DFT results

## S at the (10$\bar{1}$2)[1$\bar{2}$10] symmetric tilt grain boundary in hcp Ru, substituting for Ru, 2.92 solute atoms per nm²
PBEsol + Landauer transport results
remark: the same calculation in r2SCAN missed its lab check on pure metals' clean boundaries; may not be converged
specific resistance added to the clean boundary's: 0.083 fΩ m²
specific resistance: 0.627 fΩ m²
mean electron reflection probability: 52.0 %
Landauer conductance per area: 0.8299 ×10¹⁵ S/m²

## bcc Mo Σ9 (114)[1$\bar{1}$0] symmetrical tilt grain boundary containing Ni, substituting for Mo, 4.75 solute atoms per nm²
r²SCAN + Landauer transport results
remark: this method missed its lab check on pure metals' clean boundaries
specific resistance added to the clean boundary's: 0.157 fΩ m²
specific resistance: 1.05 fΩ m²
mean electron reflection probability: 56.3 %
Landauer conductance per area: 0.5373 ×10¹⁵ S/m²